Relaxed structures from a DFT study of these cases:
- C on O's site with added H near the interface of amorphous Al2O3 on amorphous InGa3Zn2O8
- C on O's site near the interface of amorphous Al2O3 on amorphous InGa3Zn2O8

They can include metastable forms and reference structures, such as a clean host or a free molecule. Learned potentials proposed many of the starting structures, and made any amorphous part.

A periodic cell (Al52CGa30In10O157Zn20, charge +4), relaxed in r2SCAN:
270
Lattice="11 0 0 0 11 0 0 0 25.3497" pbc="T T T"
Ga 8.485 3.732 0.064
O 7.928 9.351 0.233
In 2.536 3.837 0.275
Ga 5.507 5.247 0.321
O 0.38 9.945 0.283
Zn 7.593 0.329 0.777
Zn 3.683 0.704 0.767
Ga 9.659 9.15 0.884
O 9.03 5.298 1
O 6.38 6.813 0.952
O 5.891 3.303 1.156
Ga 3.271 7.294 1.217
O 3.816 5.432 1.251
In 10.939 6.19 1.251
O 9.158 2.65 1.437
O 1.479 7.757 1.379
Zn 0.11 2.921 1.54
O 0.49 1.018 1.727
O 3.047 2.399 1.722
Zn 1.453 9.912 1.94
O 3.337 10.149 1.862
O 9.012 10.58 2.132
O 9.786 7.798 2.239
O 6.36 0.524 2.317
Zn 8.009 6.465 2.265
O 0.72 4.535 2.414
Ga 6.083 2.294 2.645
O 4.029 7.747 2.86
Zn 9.089 3.694 2.984
Ga 10.3 0.499 3.068
Zn 4.309 4.724 3.102
O 7.323 8 3.339
Ga 2.805 2.08 3.504
O 5.998 5.543 3.493
In 7.288 10.031 3.484
O 0.314 9.901 3.61
Ga 3.865 9.97 3.594
Ga 5.67 7.384 3.735
O 4.628 2.724 3.853
O 7.365 2.807 3.899
O 8.945 5.326 3.903
Ga 10.492 8.174 3.875
Ga 1.22 4.822 4.147
O 0.789 6.812 4.136
O 2.859 0.437 4.248
O 9.964 1.937 4.205
Zn 2.658 7.284 4.263
O 3.066 5.352 4.544
O 5.428 9.654 4.468
O 1.74 3.017 4.652
In 7.319 4.758 4.958
O 8.558 10.786 4.974
Ga 8.208 1.62 5.138
O 2.945 8.973 5.108
Zn 1.527 10.376 5.152
Ga 5.205 2.495 5.629
O 5.215 7.256 5.558
O 9.85 8.067 5.585
Zn 10.593 2.918 5.856
O 0.45 4.732 5.915
O 6.483 1.208 5.965
Zn 4.47 5.614 6.06
Zn 0.086 6.619 6.106
O 5.785 4.162 6.162
Ga 4.559 8.879 6.178
O 8.679 2.934 6.406
In 2.234 3.811 6.742
In 9.022 9.664 6.711
O 0.442 10.308 6.704
O 3.77 2.368 6.776
C 8.249 5.874 6.911
O 4.479 10.506 7.115
O 6.996 9.215 7.376
Ga 6.289 10.918 7.351
O 0.74 2.469 7.5
O 1.346 7.137 7.45
O 9.164 5.982 7.562
Zn 1.31 0.605 7.833
O 3.621 5.133 7.752
Ga 0.734 8.785 7.824
O 4.183 8.144 8.022
O 8.684 0.367 8.064
In 7.885 2.451 8.329
O 9.971 8.787 8.419
Ga 4.303 1.855 8.457
O 6.062 1.306 8.637
Zn 2.854 6.8 8.713
Ga 3.723 9.893 8.837
O 2.975 0.748 8.946
O 6.952 4.337 8.87
Ga 5.154 4.728 8.987
O 1.867 9.556 8.978
In 6.038 8.053 9.126
Ga 0.182 2.792 9.292
O 9.443 3.311 9.529
O 0.067 0.927 9.73
O 4.34 3.217 9.697
Ga 9.383 0.028 9.78
O 1.525 3.961 9.793
O 5.354 9.891 9.821
O 4.871 6.292 9.911
O 7.715 7.186 9.913
Ga 9.416 7.921 9.937
Zn 8.48 5.052 9.99
O 10.078 6.271 10.317
Zn 1.713 0.065 10.426
Zn 6.215 0.434 10.629
O 8.073 1.094 10.6
O 2.265 6.918 10.684
Ga 2.931 3.293 10.889
O 9.633 9.524 10.932
In 0.734 5.44 11.189
O 2.934 9.845 11.277
O 2.297 1.702 11.523
In 9.11 2.54 11.743
Ga 4.158 6.444 11.696
Zn 7.561 6.453 11.93
Ga 2.118 8.382 11.937
O 10.883 3.59 12.005
O 8.092 4.571 12.005
O 3.442 4.672 12.017
O 5.162 1.176 12.073
O 5.815 7.195 12.258
Zn 3.629 0.152 12.546
O 10.226 1.029 12.818
Ga 9.741 9.159 12.8
Ga 1.011 1.439 12.866
O 8.301 7.986 12.918
O 0.497 8.311 12.896
O 3.323 7.502 13.046
O 0.713 5.63 13.267
Ga 6.099 1.928 13.431
Ga 6.539 8.417 13.515
O 1.911 10.951 13.515
O 7.961 2.167 13.576
O 5.953 3.758 13.611
Al 0.122 4.063 13.805
Al 7.785 4.143 13.77
Zn 4.07 4.187 13.762
O 6.425 10.203 13.773
O 1.336 2.777 14.003
Al 0.697 7.067 14.223
O 9.679 10.048 14.395
O 9.49 4.038 14.51
Ga 9.398 0.96 14.607
O 7.464 5.669 14.706
Al 3.68 7.517 14.872
O 4.174 5.738 15.011
O 5.754 7.664 15.076
O 3.363 9.316 15.115
O 5.488 1.453 15.151
O 10.284 7.29 15.204
Al 1.987 10.454 15.192
O 2.028 6.835 15.31
Al 6.423 10.932 15.358
O 3.264 3.461 15.51
Al 5.862 5.827 15.611
Al 8.744 6.515 15.699
O 10.541 1.918 15.838
Al 1.477 2.514 15.805
O 0.775 4.292 15.826
Al 9.95 8.99 15.834
O 8.052 0.397 15.911
Al 2.475 5.151 15.857
O 2.294 0.952 16.044
O 8.3 8.258 16.081
O 0.641 9.642 16.078
Al 4.769 2.761 16.205
Al 9.875 3.6 16.352
O 5.849 4.166 16.472
O 5.746 9.837 16.537
Al 6.634 8.26 16.718
Al 4.085 9.361 16.747
O 8.173 2.873 16.922
O 9.057 5.2 16.87
O 4.09 7.639 16.994
O 6.782 6.406 17.135
Al 7.407 4.42 17.325
Al 8.074 1.226 17.494
O 2.628 5.301 17.599
O 4.351 1.95 17.677
O 2.925 10.174 17.667
O 1.607 2.571 17.768
Al 1.147 9.587 17.827
Al 2.726 1.005 17.922
O 10.389 3.473 18.22
Al 2.954 6.964 18.163
O 6.636 0.63 18.35
O 1.486 7.919 18.277
O 10.321 9.102 18.29
Al 1.349 4.308 18.429
O 6.981 8.568 18.44
O 9.45 0.816 18.539
O 1.005 0.217 18.616
Al 0.014 1.812 18.599
O 0.277 5.671 18.83
Al 7.384 6.866 18.887
Al 9.581 5.01 19.036
O 7.638 4.715 19.056
O 9.116 6.811 19.112
Al 10.864 7.426 19.065
Al 5.196 1.544 19.198
Al 6.514 10.07 19.369
Al 9.565 10.253 19.441
O 3.478 0.898 19.7
O 3.625 6.79 19.768
O 4.916 9.3 19.764
O 6.114 6.421 20.041
O 6.011 2.895 20.133
O 2.196 4.147 20.06
O 0.636 1.902 20.295
O 8.049 10.008 20.306
Al 6.3 4.682 20.437
Al 1.175 0.134 20.504
O 5.782 0.432 20.628
Al 5.064 7.768 20.694
O 2.289 9.684 20.669
Al 3.959 10.461 20.723
O 9.865 4.653 20.794
Al 3.135 5.476 20.808
O 0.273 7.491 20.797
O 10.591 10.374 20.836
Al 1.582 2.972 21.263
Al 6.604 1.772 21.448
O 4.588 4.694 21.489
Al 0.248 5.749 21.543
Al 1.894 8.093 21.591
O 6.416 8.331 21.808
O 8.314 2.126 21.91
O 7.349 4.795 21.927
O 1.991 6.227 21.885
Al 8.895 3.863 22.032
O 3.791 8.018 22.02
Al 7.751 9.401 21.954
O 1.228 0.381 22.318
O 2.949 2.392 22.296
O 0.761 4.011 22.356
Al 10.827 10.144 22.611
O 4.114 10.803 22.579
Al 4.331 3.409 22.672
O 9.316 8.989 22.722
O 5.755 2.392 22.863
O 7.225 10.897 22.95
Al 2.709 0.774 23.084
O 10.342 5.969 23.062
O 1.031 8.812 23.113
Al 6.846 5.726 23.331
Al 8.539 1.151 23.429
Al 9.554 7.426 23.546
Al 4.363 7.809 23.637
Al 5.538 10.652 23.669
O 9.413 3.664 23.763
O 10.112 0.436 23.871
Al 0.098 4.307 23.924
O 5.262 6.295 23.92
O 7.858 7.037 23.941
O 5.521 8.993 24.362
O 4.272 3.643 24.451
O 6.864 4.386 24.575
Al 5.903 2.554 24.737
O 2.272 0.643 24.758
O 7.663 1.831 24.828
O 3.023 7.903 24.811
Al 1.193 8.399 24.858
O 5.253 0.839 24.971
O 0.649 2.732 24.978
Al 0.522 0.831 25.148
O 1.099 5.259 25.069
O 10.434 7.743 25.05
Al 6.864 8.033 25.089

A periodic cell (Al52CGa30In10O157Zn20, charge +4), relaxed in r2SCAN:
270
Lattice="11 0 0 0 11 0 0 0 25.3497" pbc="T T T"
Ga 8.478 3.79 0.106
O 0.352 10.005 0.223
In 2.578 3.963 0.314
O 7.843 9.348 0.287
Zn 7.353 0.304 0.623
Zn 3.696 0.837 0.673
Ga 9.628 9.191 0.848
Ga 3.273 7.285 1.025
Ga 5.677 5.157 1.058
O 9.047 5.37 1.065
O 3.807 5.524 1.133
O 6.356 6.949 1.125
In 10.983 6.248 1.198
O 5.855 3.212 1.261
O 1.505 7.834 1.285
O 9.148 2.725 1.478
Zn 0.087 2.984 1.535
O 0.501 1.082 1.693
O 3.059 2.435 1.69
Zn 1.465 9.927 1.826
O 3.261 10.469 1.967
O 9.079 10.575 2.102
O 6.432 0.543 2.324
O 0.809 4.587 2.324
O 9.859 7.867 2.275
Zn 8.271 6.529 2.457
O 4.078 7.911 2.655
Ga 6.147 2.283 2.788
Ga 10.34 0.521 3.024
Zn 8.944 3.677 3.06
O 5.878 5.325 3.061
Ga 5.71 7.161 3.293
In 7.401 9.973 3.326
Ga 2.867 2.07 3.426
O 7.345 7.936 3.491
Ga 3.975 9.85 3.473
O 0.456 9.974 3.577
Ga 10.721 8.223 3.858
O 4.694 2.543 4.029
O 7.389 2.846 4.048
Zn 4.533 4.491 4.03
O 8.954 5.309 4.011
O 0.956 6.838 3.955
Ga 1.154 4.918 4.077
Zn 2.8 7.291 4.126
O 9.948 1.889 4.195
O 5.538 9.987 4.408
O 3.184 0.572 4.515
O 1.753 3.018 4.524
O 3.037 5.335 4.87
O 8.544 10.739 4.927
O 3.096 8.995 4.973
O 5.125 7.216 5.149
Zn 1.71 10.36 5.065
Ga 8.13 1.545 5.17
Ga 4.69 1.219 5.572
O 10.077 8.18 5.567
Zn 10.716 2.8 5.729
In 8.002 4.742 5.692
O 0.369 4.697 5.766
Ga 5.067 8.932 5.934
O 6.489 1.146 6.142
Zn 10.624 6.413 6.347
O 8.811 2.755 6.481
In 2.292 3.876 6.498
Zn 3.89 6.503 6.466
In 8.824 9.473 6.553
O 0.581 10.515 6.583
O 3.962 2.552 6.772
O 4.551 10.633 6.884
O 6.794 9.059 7.048
O 8.976 5.881 7.181
C 6.537 4.699 7.335
O 1.129 7.243 7.279
O 0.853 2.569 7.444
O 5.596 5.564 7.503
Ga 0.658 8.954 7.565
Ga 6.384 10.863 7.625
Zn 1.45 0.75 7.698
O 4.307 8.125 7.663
O 3.016 5.373 7.841
O 8.38 0.103 8.045
In 8.017 2.221 8.392
O 6.789 4.011 8.366
O 9.954 9.059 8.421
Ga 4.341 1.986 8.476
Ga 3.755 9.846 8.491
O 3.067 0.704 8.823
O 6.04 1.377 8.794
O 1.976 9.363 8.812
Zn 9.195 5.273 8.916
Zn 2.062 6.957 8.902
In 6.033 7.889 8.949
Ga 4.43 5.04 8.99
Ga 0.237 2.784 9.22
O 9.502 3.383 9.411
O 5.506 9.905 9.398
O 0.103 0.873 9.537
O 4.208 3.37 9.683
Ga 9.47 10.88 9.675
O 7.76 7.194 9.808
O 1.452 3.979 9.904
Ga 9.43 7.99 9.885
O 4.744 6.475 10.027
O 10.274 6.39 10.06
Zn 1.792 10.989 10.278
O 8.202 1.108 10.447
Zn 6.243 0.425 10.591
O 2.018 6.909 10.783
Ga 2.843 3.311 10.978
O 9.688 9.503 10.967
O 2.931 9.787 11.232
In 0.582 5.412 11.319
O 2.28 1.644 11.456
In 9.101 2.569 11.745
Zn 7.717 6.293 11.728
Ga 4.325 6.412 11.865
Ga 2.125 8.357 11.997
O 5.219 1.063 12.065
O 10.888 3.554 12.087
O 8.144 4.473 12.098
O 3.474 4.674 12.063
O 6.006 6.995 12.344
Zn 3.629 0.096 12.506
O 10.227 0.977 12.793
Ga 1.006 1.395 12.845
O 8.438 7.852 12.864
Ga 9.787 9.126 12.867
O 3.433 7.533 13.041
O 0.541 8.313 13.006
Ga 6.13 1.861 13.436
O 0.596 5.634 13.363
O 1.943 10.925 13.49
O 7.982 2.079 13.581
O 5.967 3.683 13.641
Ga 6.711 8.26 13.562
Zn 4.098 4.121 13.796
Al 7.796 4.111 13.822
O 6.542 10.062 13.768
Al 0.128 4.025 13.919
O 1.36 2.723 13.993
Al 0.672 7.069 14.331
O 9.689 10.002 14.469
Ga 9.407 0.91 14.61
O 9.477 3.968 14.589
O 7.483 5.628 14.77
Al 3.737 7.512 14.899
O 4.197 5.706 15.005
O 5.493 1.362 15.131
O 5.77 7.615 15.095
O 3.408 9.315 15.114
Al 2.024 10.438 15.172
O 2.08 6.818 15.296
Al 6.463 10.844 15.328
O 10.311 7.27 15.375
O 3.292 3.422 15.508
Al 5.873 5.787 15.636
Al 1.498 2.487 15.804
O 0.818 4.271 15.787
Al 2.516 5.128 15.845
Al 8.748 6.487 15.773
O 8.055 0.371 15.922
O 10.548 1.888 15.853
O 2.321 0.933 16.034
Al 9.958 8.983 15.999
O 8.265 8.226 16.081
O 0.7 9.622 16.052
Al 4.795 2.698 16.192
Al 9.815 3.534 16.396
O 5.844 4.122 16.481
O 5.769 9.804 16.542
Al 6.618 8.216 16.752
Al 4.107 9.364 16.76
O 9.035 5.158 16.935
O 8.135 2.848 16.968
O 4.091 7.634 16.985
O 6.751 6.366 17.181
Al 7.366 4.399 17.384
Al 8.042 1.194 17.502
O 2.633 5.292 17.584
O 4.364 1.931 17.676
O 1.615 2.564 17.75
O 2.947 10.177 17.673
Al 1.192 9.595 17.791
Al 2.743 1.006 17.921
O 10.271 9.105 18.124
O 10.385 3.45 18.215
Al 2.949 6.955 18.152
O 1.48 7.926 18.261
O 6.614 0.616 18.359
Al 1.346 4.303 18.408
O 9.447 0.8 18.506
O 6.96 8.537 18.47
O 0.996 0.206 18.585
Al 0.008 1.794 18.567
O 0.258 5.667 18.749
Al 7.366 6.838 18.934
Al 9.566 5.018 19.006
Al 10.858 7.406 19.007
O 7.605 4.743 19.108
O 9.11 6.829 19.074
Al 5.194 1.551 19.219
Al 6.493 10.062 19.381
Al 9.557 10.234 19.378
O 3.468 0.914 19.695
O 3.629 6.776 19.748
O 4.867 9.324 19.7
O 2.161 4.172 20.046
O 6.118 6.451 20.132
O 6.001 2.909 20.156
O 0.619 1.902 20.259
O 8.056 10.032 20.269
Al 1.154 0.142 20.476
Al 6.26 4.702 20.534
O 5.779 0.439 20.639
O 2.263 9.707 20.631
O 0.255 7.501 20.734
Al 5.04 7.813 20.677
Al 3.936 10.467 20.708
O 9.828 4.713 20.776
Al 3.113 5.489 20.814
O 10.583 10.343 20.775
Al 1.537 2.991 21.235
Al 6.621 1.781 21.465
O 4.547 4.691 21.516
Al 0.214 5.785 21.536
Al 1.859 8.121 21.551
O 6.336 8.529 21.771
O 8.326 2.212 21.901
O 1.959 6.257 21.867
Al 7.735 9.495 21.936
O 7.291 4.825 22.048
O 3.745 8.084 21.954
Al 8.874 3.962 22.058
O 2.907 2.394 22.231
O 1.183 0.397 22.284
O 0.705 4.025 22.328
Al 10.78 10.179 22.575
O 4.083 10.848 22.562
Al 4.294 3.375 22.676
O 9.268 9.03 22.721
O 7.236 0.009 22.916
O 5.761 2.416 22.87
Al 2.663 0.801 23.045
O 10.295 6.011 23.036
O 0.969 8.839 23.047
Al 8.551 1.271 23.433
Al 6.764 5.721 23.496
Al 9.498 7.456 23.543
Al 4.363 7.938 23.564
Al 5.537 10.723 23.609
O 10.097 0.497 23.838
O 9.386 3.729 23.797
Al 0.105 4.302 23.927
O 5.298 6.525 23.908
O 7.841 7.042 24.006
O 4.194 3.479 24.439
O 5.5 9.108 24.357
O 2.255 0.665 24.721
O 2.99 8.056 24.701
O 7.661 1.922 24.83
Al 5.873 2.634 24.769
O 6.779 4.465 24.805
Al 1.167 8.474 24.786
O 5.339 0.844 24.992
O 0.637 2.783 24.969
O 1.103 5.32 25.008
O 10.404 7.799 25.033
Al 0.51 0.895 25.123
Al 6.755 8.017 25.078

A periodic cell (Al52CGa30In10O157Zn20, charge +4), relaxed in r2SCAN:
270
Lattice="11 0 0 0 11 0 0 0 25.3497" pbc="T T T"
Ga 8.451 3.791 0.094
O 0.368 10.021 0.234
In 2.542 3.902 0.323
O 7.848 9.327 0.265
Zn 7.281 0.242 0.539
Zn 3.691 0.774 0.68
O 9.082 5.448 0.79
Ga 9.64 9.219 0.823
Ga 5.629 5.089 1.029
Ga 3.239 7.262 1.036
O 3.784 5.507 1.095
In 0.004 6.252 1.076
O 6.362 6.957 1.116
O 5.785 3.148 1.226
O 1.495 7.83 1.288
O 8.992 2.872 1.596
Zn 10.924 2.945 1.582
O 0.434 1.062 1.746
O 3.023 2.366 1.673
Zn 1.416 9.994 1.881
O 3.253 10.409 1.99
O 9.109 10.568 2.118
O 6.382 0.439 2.243
Zn 8.319 6.532 2.195
O 9.899 7.862 2.187
O 0.685 4.589 2.26
Ga 6.156 2.183 2.713
O 4.088 7.841 2.693
O 5.91 5.298 2.98
Ga 5.784 7.146 3.073
Ga 10.288 0.541 3.153
Zn 8.803 3.788 3.261
In 7.458 10.016 3.345
Ga 2.884 2.085 3.43
O 7.439 7.923 3.43
Ga 4.005 9.742 3.459
O 0.447 9.921 3.652
Ga 10.706 8.154 3.803
O 8.911 5.558 3.893
O 4.715 2.465 3.998
O 7.336 2.753 3.978
Ga 0.921 4.878 4.013
O 0.973 6.794 4.016
Zn 4.756 4.402 4.146
O 10.045 2.07 4.179
Zn 2.83 7.155 4.282
O 1.914 3.256 4.439
O 5.582 9.947 4.354
O 3.123 0.574 4.555
O 8.697 10.878 4.85
O 3.227 8.889 5.005
O 3.41 5.423 5.057
Zn 1.783 10.229 5.088
Ga 8.092 1.646 5.217
O 5.707 7.185 5.172
In 7.851 6.624 5.331
O 9.722 8.068 5.371
Ga 4.68 1.206 5.563
O 0.357 4.719 5.779
Zn 10.595 2.904 5.869
Ga 5.303 8.915 5.933
O 6.482 1.116 6.105
In 2.367 3.984 6.443
Zn 10.603 6.401 6.426
Zn 4.435 6.319 6.499
O 8.875 2.538 6.619
In 9.074 9.703 6.556
O 0.587 10.357 6.607
O 3.943 2.519 6.761
O 6.171 5.09 6.784
O 4.621 10.581 6.849
O 6.999 9.184 6.888
O 8.833 6.219 7.118
O 1.108 7.163 7.298
O 0.935 2.61 7.425
Zn 1.379 0.76 7.621
O 4.59 8.028 7.602
Ga 6.474 10.877 7.591
Ga 0.769 8.868 7.713
O 3.199 5.376 7.846
C 6.17 4.731 7.984
O 8.427 0.095 8.132
O 10.042 9.05 8.436
Ga 3.836 9.834 8.401
Ga 4.295 1.958 8.468
In 8.039 2.25 8.464
O 7.195 4.255 8.597
O 3.032 0.63 8.736
O 6.042 1.405 8.757
Zn 8.971 5.277 8.765
O 2.198 9.137 8.809
Zn 2.254 6.864 8.873
Ga 4.521 4.913 9.061
Ga 0.276 2.806 9.19
In 5.944 7.893 9.241
O 9.568 3.399 9.419
O 5.518 9.935 9.393
O 0.145 0.854 9.499
Ga 9.491 10.907 9.748
O 4.163 3.251 9.77
Ga 9.423 7.973 9.84
O 1.457 4.013 9.91
O 7.724 7.238 9.879
O 10.125 6.306 9.972
O 4.557 6.464 10.059
Zn 1.856 0.033 10.276
O 8.194 1.137 10.485
Zn 6.224 0.489 10.58
O 1.845 6.935 10.748
Ga 2.788 3.322 11.023
O 9.667 9.48 10.969
In 0.46 5.42 11.263
O 2.896 9.789 11.259
O 2.244 1.642 11.467
In 9.1 2.603 11.748
Zn 7.745 6.304 11.761
Ga 4.301 6.386 11.924
Ga 2.072 8.335 11.962
O 5.199 1.047 12.08
O 10.888 3.552 12.094
O 8.131 4.483 12.124
O 3.466 4.665 12.1
O 5.987 7.053 12.278
Zn 3.619 0.066 12.548
O 10.204 0.973 12.786
Ga 0.982 1.389 12.856
O 8.422 7.851 12.903
Ga 9.771 9.128 12.873
O 3.388 7.534 13.036
O 0.516 8.335 13.022
O 0.547 5.652 13.33
Ga 6.119 1.855 13.441
O 1.923 10.933 13.51
O 7.97 2.085 13.592
O 5.951 3.677 13.645
Ga 6.69 8.272 13.563
Zn 4.079 4.09 13.819
Al 7.778 4.104 13.838
O 6.517 10.071 13.774
Al 0.119 4.041 13.913
O 1.345 2.727 13.994
Al 0.647 7.069 14.318
O 9.665 10.008 14.476
Ga 9.384 0.914 14.609
O 9.466 3.978 14.592
O 7.457 5.626 14.776
Al 3.704 7.515 14.895
O 4.175 5.708 14.997
O 5.473 1.363 15.138
O 5.747 7.614 15.084
O 3.39 9.317 15.114
Al 2.001 10.438 15.183
O 2.053 6.816 15.289
Al 6.442 10.847 15.337
O 10.294 7.271 15.377
O 3.272 3.421 15.521
Al 5.846 5.79 15.641
Al 1.477 2.491 15.803
O 0.804 4.28 15.778
Al 2.494 5.132 15.845
Al 8.733 6.487 15.764
O 8.033 0.374 15.926
O 10.528 1.892 15.853
O 2.298 0.936 16.041
Al 9.939 8.983 15.999
O 8.245 8.223 16.085
O 0.679 9.62 16.058
Al 4.776 2.697 16.2
Al 9.792 3.538 16.392
O 5.818 4.125 16.485
O 5.749 9.8 16.545
Al 6.6 8.214 16.754
Al 4.087 9.362 16.761
O 9.011 5.164 16.937
O 8.11 2.854 16.964
O 4.067 7.632 16.98
O 6.717 6.369 17.186
Al 7.342 4.405 17.384
Al 8.02 1.2 17.502
O 2.616 5.295 17.584
O 4.34 1.932 17.681
O 1.593 2.571 17.747
O 2.927 10.177 17.672
Al 1.172 9.594 17.795
Al 2.718 1.007 17.918
O 10.253 9.104 18.129
O 10.362 3.455 18.207
Al 2.931 6.956 18.155
O 1.463 7.928 18.272
O 6.591 0.621 18.358
Al 1.329 4.307 18.408
O 9.427 0.806 18.5
O 6.939 8.537 18.472
O 0.975 0.21 18.577
Al 10.987 1.799 18.557
O 0.241 5.671 18.743
Al 7.346 6.839 18.937
Al 9.548 5.022 18.994
Al 10.837 7.408 19.013
O 7.58 4.748 19.108
O 9.09 6.831 19.075
Al 5.169 1.554 19.221
Al 6.471 10.064 19.378
Al 9.54 10.242 19.373
O 3.437 0.916 19.694
O 3.617 6.774 19.748
O 4.842 9.325 19.692
O 2.147 4.174 20.046
O 6.109 6.459 20.149
O 0.598 1.907 20.246
O 5.976 2.911 20.157
O 8.039 10.042 20.259
Al 1.137 0.147 20.465
Al 6.242 4.704 20.534
O 5.753 0.438 20.635
O 2.239 9.703 20.62
O 0.229 7.496 20.744
Al 5.023 7.821 20.677
Al 3.906 10.467 20.696
O 9.814 4.712 20.761
Al 3.097 5.491 20.817
O 10.566 10.35 20.768
Al 1.521 2.985 21.226
Al 6.61 1.773 21.458
O 4.534 4.702 21.526
Al 0.196 5.771 21.54
Al 1.838 8.121 21.548
O 6.311 8.566 21.77
O 8.313 2.211 21.868
O 1.937 6.253 21.866
Al 7.729 9.511 21.927
Al 8.861 3.957 22.038
O 7.276 4.819 22.049
O 3.728 8.074 21.957
O 2.893 2.394 22.222
O 1.163 0.414 22.271
O 0.677 4.004 22.324
O 4.05 10.844 22.545
Al 10.768 10.19 22.569
Al 4.277 3.373 22.67
O 9.262 9.031 22.701
O 7.231 0.029 22.899
O 5.745 2.411 22.861
Al 2.64 0.807 23.042
O 10.258 5.976 23.036
O 0.979 8.867 23.038
Al 8.562 1.317 23.428
Al 6.756 5.721 23.492
Al 9.495 7.453 23.52
Al 4.347 7.958 23.567
Al 5.522 10.728 23.559
O 10.085 0.494 23.845
O 9.359 3.652 23.77
Al 0.074 4.263 23.925
O 5.325 6.577 23.943
O 7.834 7.051 23.969
O 5.489 9.133 24.345
O 4.17 3.471 24.429
O 2.236 0.682 24.722
O 2.99 8.072 24.716
O 7.644 1.915 24.833
Al 5.841 2.607 24.755
O 6.741 4.467 24.807
Al 1.18 8.516 24.781
O 1.139 5.282 24.944
O 5.311 0.823 24.958
O 0.567 2.768 25.016
O 10.427 7.838 24.976
Al 6.734 8.015 25.023
Al 0.49 0.897 25.152
